Crystal	Symmetry	System	experiment	Theory	Remark	Result
AlNbO$_{4}$(001) surface	P2/c	9.7 Å thin film	-	r2SCAN	-	computed band gap 3.13 eV
CdHgZn$_{6}$TeSe$_{7}$	Cm	-	-	Stillinger-Weber (force field)	-	shear modulus (Hill average) 29.67 GPa; Young's modulus (Hill average) 77.48 GPa; highest zone-centre vibration of the computed cell 323.0 cm⁻¹; energy of mixing from CdHgZn6Te8 and CdHgZn6Se8 in the Cm structure 7.428 meV/atom; Poisson's ratio (Hill average) 0.306; longitudinal speed of sound in a polycrystal 4.270 km/s
Sr5SSe4	I4/mmm	neutral Se vacancy (site 2 of 2), 30-atom cell, from the pure elements	-	HSE06	doubtful: it includes the strain energy of another functional's geometry	formation energy 4.93 eV
PbF3	Fm-3m	(001) surface, 18.0 Å film	-	HSE06	-	electron affinity 5.63 eV
BaIrGa$_{6}$	P4/mmm	La$_\text{Ba}$ defect, 1 of 4 replaced	-	LDA	-	density of states within about 0.4 eV of the Fermi level 0.375 states/eV per atom
Zr$_{3}$Nb$_{2}$N$_{5}$	C2/m	neutral Nb$_\text{Zr}$ defect (site 1 of 2), 30-site supercell, all Δμ = 0 relative to the elemental phases	-	HSE06	doubtful: it includes the strain energy of another functional's geometry	formation energy 1.51 eV
NbSeTe	R3m	sheet, 1 layer	-	HSE06+D3(BJ)	-	density of states within about 0.2 eV of the Fermi level 0.813 states/eV per atom
Sc$_{2}$Cu$_{4}$AlGa$_{5}$	Cmmm	-	-	HSE06	-	volume 15.6 Å³ per atom
WPd3	-	(100) film, about 9 Å thick ({0001} on the underlying hexagonal axes), with Pt for the outermost Pd	-	HSE12s	-	density of states within about 0.2 eV of the Fermi level 0.513 states/eV per atom
clausthalite (PbSe)	-	-	band gap = 0.28 eV (cubic, direct)	HSE06	-	computed widest gap near the Fermi level 0.710 eV; computed gap between filled and empty levels 0.710 eV
LaAu$_{3}$In$_{4}$	P4/mmm	-	-	MS1	-	density of states within about 0.4 eV of the Fermi level 0.405 states/eV per atom
MgIn2P2	P63/mmc	Sn substituting for P, 1 in 16	-	PBEsol	-	density of states within about 0.4 eV of the Fermi level 0.147 states/eV per atom
TiMnO4	Cccm	-	-	PBEsol+DMFT	-	largest lasting moment of a d shell in the paramagnet 2.906 μB; largest instantaneous moment of a d shell 3.116 μB
Mg$_{3}$HgS$_{4}$	Pmn2$_{1}$	P$_\text{S}$ defect (site 1 of 3), 1 of 16 replaced	-	r2SCAN	-	net spin moment of the cell 1 μB; largest spin moment on one atom 0.434 μB
In8PAs3Sb4	Pmm2	Sn substituting for In (site 8 of 8), 1 in 16	-	GAM	doubtful: it includes the strain energy of another functional's geometry	substitution energy 0.31 eV
Ta$_{4}$Nb$_{4}$Cr$_{12}$CoNi$_{3}$	C2/m	-	-	SevenNet-l3i5 (machine-learned potential)	-	formation energy -0.16 eV per atom
hexagonal graphite (C)	-	Co$_\text{C}$ defect (site 1 of 2), x_Co = 2.08%	-	HSE06	-	computed gap between filled and empty levels 0.000 eV
MnFe$_{4}$Ge$_{3}$	Im$\bar{3}$m	-	-	HSE06	-	density of states within about 0.4 eV of the Fermi level 0.433 states/eV per atom; spin polarisation near the Fermi level -40.39 %; largest spin moment on one atom 3.577 μB
CaY$_{2}$Ru(110) surface	P4/mmm	4.8 Å thin film	-	r2SCAN	-	density of states within about 0.2 eV of the Fermi level 1.011 states/eV per atom
Ga3Al4N7	R-3m	-	-	PBEsol+U	-	computed widest gap near the Fermi level 2.524 eV; computed gap between filled and empty levels 2.524 eV
NpIrSn	P$\bar{6}$2m	-	-	PBEsol	-	density of states within about 0.4 eV of the Fermi level 2.125 states/eV per atom; spin polarisation near the Fermi level 82.36 %; largest spin moment on one atom 3.257 μB
Cs$_{2}$TeCl$_{4}$Br$_{2}$	I4/mmm	-	-	LDA	-	electron effective mass 0.60 electron masses
PdAg$_{4}$Sn(110) surface	C2/m	7.6 Å thin film	-	r²SCAN+SOC	doubtful: it includes the strain energy of another functional's geometry	surface energy 0.92 J/m²
InAl$_{3}$As$_{3}$Sb	P3m1	-	-	PBEsol	-	lowest optical phonon at the zone centre (negative if imaginary) 39.80 cm⁻¹